| Crystal | Space group | Case | Method | Calculated band gap [eV] | measured |
|---|---|---|---|---|---|
| LaY$_5$Nb$_2$O$_{14}$ | C2/m, No. 12 | - | r²SCAN | 3.39 | - |
| HfTiO$_4$ (hafnium titanate) | I$\bar{4}$m2, No. 119 | (100) facet, film thickness 5.9 Å | HSE | 4.12 | HfTiO4 (orthorhombic, Pbcn): optical gap 3.42 eV (film, as deposited, indirect allowed transition, XPS Hf:Ti 0.48:0.52, optical absorption) |
| Zr$_3$RuW$_2$Si$_3$ | - | thin film exposing the (010) face, ~12 Å thick ({10-10} of the parent hexagonal lattice), outermost Si replaced by Ti | HSE | 0.00 | - |
| TiIrSi$_2$ | P2$_1$/m, No. 11 | (010) facet, film thickness 6.0 Å | GGA-PBE | 0.00 | - |